Q: What does r2SCAN+rVV10 give for the Wulff shape of non-polar orthorhombic (Pbcn) Hf0.5Zr0.5O2 (with water at a chemical potential of -1.0 eV from a free molecule's energy at 0 K, built from the faces (001), (010), (011), (100), (101), (110), (111)) (remark: not checked against measurements)?
A: The area share of the (101) faces is 0.0 %.

Q: What does r2SCAN+rVV10 give for the Wulff shape of polar orthorhombic (Pca21) HfO2 (polar axis c, with water at a chemical potential of -1.5 eV from a free molecule's energy at 0 K, built from the faces (001), (010), (011), (100), (101), (110), (111)) (remark: not checked against measurements)?
A: The area share of the (101) faces is 8 %.

Q: What does r2SCAN+rVV10 give for the Wulff shape of polar orthorhombic (Pca21) ZrO2 (polar axis c, with water at a chemical potential of -1.0 eV from a free molecule's energy at 0 K, built from the faces (001), (010), (011), (100), (101), (110), (111)) (remark: not checked against measurements)?
A: The area share of the (101) faces is 6 %.